Calculated properties

1. ZrO2:Sr (Pca2₁, 6.25% cation-site substitution, 3.12% of O sites vacant for charge balance), (111) film at -2% biaxial strain, one quasi-random Zr30Sr2O62 cell, uniform polarization reversal with oxygen crossing the cation planes, through Pbcm: r2SCAN+rVV10 (remark: this method missed its lab check; real films switch at far lower fields) intrinsic coercive field from the path's steepest slope (forward) 13.1 MV/cm, intrinsic coercive field from the path's steepest slope (backward) 15.4 MV/cm
2. a-GaZnO (Ga:Zn = 2:1), H atom (of a hydroxyl; nearest O at 0.969 and 2.46 Å; its O has Ga at 1.87 Å (which has 4 O), Ga at 1.96 Å (3 O)) at an O vacancy holding two H (charge +2; as one H on metal and a hydroxyl; the missing O was bonded to 2 Ga and 1 Zn; nearest metals Ga at 1.8 Å, Ga at 1.9 Å, Zn at 3.2 Å, Ga at 3.4 Å and Ga at 3.5 Å): r2SCAN (remark: such values missed their lab check, which had only other elements; a learned potential made the glass) quadrupole coupling C_Q of ²H 0.288 MHz, field-gradient asymmetry η 0.07
3. CH3CHCH* → CH3CCH* + H* on Al/Cu-terminated η2-CuAl(001) (axes b < c < a): rev-vdW-DF2 (remark: this method missed its lab check) activation barrier from the adsorbed reactant 0.96 eV
4. gaseous TaCl4(NH2), name: amidotetrachlorotantalum: binary-encounter-Bethe (BEB) theory on G0W0 levels//ωB97X-D3(BJ) (remark: not checked against measurements) peak total electron-impact ionization cross section 20.7 Å², electron energy at the peak of the ionization cross section 70 eV
5. 4H-SiC, V(Si)–S(C) pair, 4H polytype, charge -1, spin 1/2, on the hexagonal site of C and the quasi-cubic site of Si, about C1 symmetry, nucleus: C with 4 Si at 1.87 to 1.91 Å, 2.91 Å from the atom with the most spin: r2SCAN on HSE06 geometries net spin on the atom (in its Voronoi cell) 0.045 electrons
6. bare Pt(111), O atom (bonded to C, and to Pt of the surface; accepting an H bond from O) of intact adsorbed hexafluoroacetylacetone (enol), coverage 0.94 per nm²: PBEsol ΔSCF on r2SCAN+rVV10 geometries (remark: its lab check passed, but had no case like this) core-level O 1s binding energy (from the Fermi level, calibrated to one measured line) 530.42 eV
7. the gas-phase protolysis Sn(CH3)4 + CH3OH → Sn(CH3O)(CH3)3 + CH4: PW6B95-D3(BJ)//ωB97X-D3(BJ) (remark: the same calculation in ωB97M-V missed its lab check on activation energies) activation enthalpy at 298 K (from separated reactants, singlet path) 131.0 kJ/mol
8. wurtzite AlN [P63mc], Y on Al's site next to interstitial N, charge -1: r2SCAN (remark: such values missed their lab check, which had only other elements) initial-state Al 2p binding-energy shift from the perfect crystal (one atom 2.4 Å from the defect's centre) -0.86 eV, initial-state Al 2p binding-energy shift from the perfect crystal (one atom 2.5 Å from the defect's centre) -1.02 eV, initial-state Al 2p binding-energy shift from the perfect crystal (one atom 3.0 Å from the defect's centre) -1.04 eV, initial-state Al 2p binding-energy shift from the perfect crystal (one atom 3.5 Å from the defect's centre) -0.33 eV, initial-state Al 2p binding-energy shift from the perfect crystal (one atom 3.8 Å from the defect's centre) -0.41 eV
9. dissociation of adsorbed AlFI into AlI* and F* on Al-terminated ZrAl3(110) (D0₂₃ structure): harmonic transition-state theory on r2SCAN+rVV10//rev-vdW-DF2 (remark: the same calculation in rev-vdW-DF2 missed its lab check on barriers) log10 of the forward rate constant in s⁻¹ (200 °C) 7.1, log10 of the forward rate constant in s⁻¹ (300 °C) 8.1, log10 of the forward rate constant in s⁻¹ (400 °C) 8.9, log10 of the backward rate constant in s⁻¹ (300 °C, per site at unit coverages) 9.6
10. non-crystalline In–Ga–Zn oxide with [In]:[Ga]:[Zn] = 5:1:6, O atom (bonded to 4 In at 2.09 to 2.35 Å), defect-free, quenched sample 6: HSE06 on r2SCAN geometries (remark: such values missed their lab check; a learned potential made the glass) quadrupole coupling C_Q of ¹⁷O 3.35 MHz
11. splitting of surface-bound HN(CH3)2 into surface-bound N(CH3)2 and one hydrogen adatom on the molybdenum/silicon-terminated (110) face of tetragonal MoSi2: RPBE//rev-vdW-DF2 activation barrier from the adsorbed reactant 1.44 eV, energy of the transition state relative to the gas-phase reactant 0.94 eV
12. N2O on the bare (111) surface of bixbyite Y2O3, coverage 0.52 per nm², intact: r2SCAN+rVV10 adsorption energy (negative if bound) -0.54 eV
13. reaction Ni(dmap)2* → Ni(CH3N(CH3)CH2C(CH3)O)(dmap)* + H* on Al/Ni-terminated NiAl(110) precovered with 11.0 H per nm², 1.64 nm² cell, dmap: 1-dimethylamino-2-propoxide: harmonic transition-state theory on r2SCAN+rVV10//rev-vdW-DF2 (remark: the same calculation in rev-vdW-DF2 missed its lab check on clean surfaces' barriers; the saddle has no imaginary mode on a rigid slab; may be too fast, as any rise to the separated fragments isn't counted) log10 of the forward rate constant in s⁻¹ (200 °C) -6.9, log10 of the forward rate constant in s⁻¹ (300 °C) -3.6, log10 of the forward rate constant in s⁻¹ (400 °C) -1.3
14. CH2C(C)C(C)CH2(ads) → CH2C(C)CC(ads) + CH2(ads) on mixed-terminated (Al/Ru) RuAl(110): rev-vdW-DF2 C-C distance in the transition state (breaking bond) 2.06 Å, magnitude of the transition state's imaginary frequency (rigid slab) 454 cm-1, net Bader charge on the adsorbate in the transition state -1.98 e, zero-point correction to the forward barrier -0.10 eV
15. a-InGaO (In:Ga = 2:1), Ga atom (bonded to 5 O at 1.86 to 2.05 Å), defect-free, quenched sample 8: HSE06 on r2SCAN geometries (remark: such values missed their lab check; a learned potential made the glass) quadrupole coupling C_Q of ⁷¹Ga -9.2 MHz
16. subsurface interstitial H under the W(110) surface, the most weakly bound atom of an adsorbed layer of 10.5 H atoms/nm² (6 per cell), with the others left on the surface, most stable site up to 2.15 Å deep: r2SCAN+rVV10 on rescaled rev-vdW-DF2 geometries (remark: the same calculation in rev-vdW-DF2 missed its lab check on pure metals) energy relative to H on the surface 1.39 eV
17. α-quartz GeO2 [P3121], Hf on Ge's site next to P on Ge's site, charge +1, C1 symmetry, local vibrational mode: the 4th highest of 9, mostly of atoms other than the defect's P: r2SCAN (remark: may lie within the host's longitudinal optical band) share of the mode's kinetic energy (on an O 1.55 Å from the defect's P, the higher in share of 2 such) 0.55, share of the mode's kinetic energy (on an O 1.55 Å from the defect's P, the lower in share of 2 such) 0.18, share of the mode's kinetic energy (on the defect's P) 0.09, share of the mode's kinetic energy (on an O 1.53 Å from the defect's P) 0.07, share of the mode's kinetic energy (on an O 1.52 Å from the defect's P) 0.05
18. amorphous In-Ga oxide (In:Ga = 1:5), O atom (bonded to 4 Ga; to 3 Ga without the defect; 3.78 Å from the defect) at an O vacancy (charge +2; the missing O was bonded to 3 Ga; nearest metals Ga at 2.0 Å, Ga at 2.0 Å, Ga at 2.3 Å, Ga at 2.8 Å and Ga at 3.0 Å): r2SCAN (remark: not checked against measurements; a learned potential made the glass; without the cell's charged background, about 0.2 eV higher per unit of positive charge; with the core hole its sign may differ) initial-state O 1s binding-energy shift (relative to its element's mean in the defect-free film) -0.40 eV, initial-state O 1s binding-energy shift (relative to the same atom without the defect) 0.35 eV
19. Hf0.5Zr0.5O2 (polar orthorhombic, No. 29) doped with Al on 6.25% of cation sites and F on 3.12% of anion sites, stress-free, one quasi-random Hf15Zr15Al2O62F2 cell, uniform polarization reversal through the tetragonal structure: HSE06 on r2SCAN+rVV10 geometries (remark: not checked against measurements; the tetragonal structure is distorted) switching barrier 56.3 meV per formula unit
20. the gas-phase silylation NbH3Cp2 + SiH4 → NbH2(SiH3)Cp2 + H2: transition-state theory with Eckart tunneling on PBE0-D3(BJ)//ωB97X-D3(BJ) (remark: not checked against measurements; a lower saddle may exist) log10 of the rate constant in cm³ molecule⁻¹ s⁻¹ (100 °C, high-pressure limit) -39.4, log10 of the rate constant in cm³ molecule⁻¹ s⁻¹ (200 °C, high-pressure limit) -33.9, log10 of the rate constant in cm³ molecule⁻¹ s⁻¹ (300 °C, high-pressure limit) -30.3, log10 of the rate constant in cm³ molecule⁻¹ s⁻¹ (400 °C, high-pressure limit) -27.7
21. gaseous Sb(SMe)3, name: tris(methanethiolato)antimony: binary-encounter-Bethe (BEB) theory on G0W0 levels//ωB97X-D3(BJ) (remark: not checked against measurements) electron energy at the peak of the ionization cross section 61 eV
22. Ti(CH3CH(CH3)O)3 adsorbed on Si/Ti-terminated C54-TiSi2(131) (axes a < b < c): RPBE//rev-vdW-DF2 (remark: the same calculation in rev-vdW-DF2 missed its lab check) formation energy (against Ti(s), CH4(g), H2O(g) and H2(g)) 2.59 eV
23. the aqueous cleavage of the Si-C bond of Si(OSiH3)2(OH)-CH3 (a cluster model of a low-k organosilicate) by water (helped by NH3), 3 further explicit waters, etchant at 1 mol/L, associative path: ωB97M-V/SMD//B3LYP-D4 (remark: this method missed its lab check) Gibbs energy barrier at 25 °C (largest rise from the reactants or any minimum reached first) 164.6 kJ/mol, log10 of the Eyring rate per bond in s⁻¹ (25 °C, 1 mol/L of etchant) -16.0, log10 of the second-order Eyring rate constant per bond in L mol⁻¹ s⁻¹ (25 °C, dilute limit) -16.0
24. gaseous Se(OMe), name: methoxoselenium: binary-encounter-Bethe (BEB) theory on G0W0 levels//ωB97X-D3(BJ) (remark: not checked against measurements) total electron-impact ionization cross section at 70 eV 8.99 Å², total electron-impact ionization cross section at 100 eV 8.67 Å², total electron-impact ionization cross section at 200 eV 6.81 Å², total electron-impact ionization cross section at 500 eV 3.97 Å², total electron-impact ionization cross section at 1000 eV 2.40 Å²
25. ZrO2:Er (Pca2₁, 6.25% cation-site substitution, 1.56% of O sites vacant for charge balance), (111) film at 0% biaxial strain, one quasi-random Zr30Er2O63 cell, lowest unconstrained path found for polarization reversal in 32 formula units: r2SCAN+rVV10 (remark: 4f levels left out) volume per cation site (at the transition state) 34.18 Å³, calculated band gap (at the transition state) 4.16 eV
26. initially clean Si(100)-p(2×2) (asymmetric dimers) with 8.5 H/nm² added, recoil ejection of H from the surface, kick along the outward normal to the H atom, which has 1 H-Si bond to the surface and is outermost, 1.18 nm² cell at 0 K: r2SCAN (remark: Bader's method divides the host's own bonds unreliably) mean Bader charge of the Si bonded to it (before the kick) 0.59 e
27. amorphous In-Ga-Zn oxide (In:Ga:Zn = 1:1:4), O atom (neighbours Ga at 1.90 Å (which has 4 O), Ga at 1.93 Å (4 O), Zn at 2.04 Å (4 O), In at 2.33 Å (5 O); 3.16 Å from the defect) at an O vacancy (charge 0; the missing O was bonded to 2 In and 2 Zn; nearest metals In at 1.5 Å, Zn at 1.8 Å, Zn at 2.2 Å, Ga at 3.0 Å and In at 3.1 Å): r2SCAN (remark: such values missed their lab check; a learned potential made the glass) quadrupole coupling C_Q of ¹⁷O -2.79 MHz, field-gradient asymmetry η 0.84
28. NaCl [Fm-3m], in shear on (110) along [1-10], other stresses relaxed: r2SCAN (remark: past the first instability in r2SCAN) distance between the Na-Cl neighbours that the load stretches most (at 20.1% shear strain) 3.196 Å, distance between the Na-Cl neighbours that the load stretches most (at 21% shear strain) 3.217 Å, distance between the Na-Cl neighbours that the load stretches most (at 22.4% shear strain) 3.252 Å, distance between the Na-Cl neighbours that the load stretches most (at 24.5% shear strain) 3.302 Å, distance between the Na-Cl neighbours that the load stretches most (at 28% shear strain) 3.387 Å
29. short-circuited Mo(110)/HfO2(001)/Mo(110) capacitor with a polar Pca2_1 film, 8 cation planes thick, bcc Mo strained to fit the film, abrupt single-domain model, polarization counted from cubic fluorite, with 1 O removed for each outermost cation at its top interface, at the bottom electrode: TASK on r2SCAN+rVV10 geometries (remark: the same calculation in r2SCAN+rVV10 missed its lab check; includes any change in the interface's bonding) change in the electron barrier on polarization switching (pointing away from the electrode minus toward it) -0.74 eV
30. amorphous SiO2 surface carrying 4.1 × 10¹⁴ OH/cm², band of the Si-O stretch of OH bonded to Si (mixed with the bend of OH bonded to Si; motion of the slab's own bonds; the higher in wavenumber of 2 such; one mode per cell) at the reacting site after the step O-H* + Si(nPr)Cl3 → O-Si(nPr)Cl2* + HCl, 1.5 nm² cell: PBEsol (remark: such values missed their lab check in r2SCAN+rVV10; one small patch, and a learned potential made the glass; the product may have lower forms) harmonic wavenumber 951 cm-1
31. excess W atom in non-crystalline TiO2, charge +6, Fermi level at mid-gap, mean over cells' lowest sites: r2SCAN (remark: not checked against measurements; a learned potential made the glass) solution energy (against bulk W) -5.95 eV, solution energy (against a free W atom) -13.88 eV
32. monoclinic ZrO2 [P21/c], vanadium (V, which isn't a vacancy) on Zr's site, net spin 1 μB at charge 0 and 2 μB at charge -1: HISS (remark: the carrier changes its orbital on the way; such barriers missed their lab check, and real ones can be far lower) Marcus capture barrier (electron capture at charge 0) 0.77 eV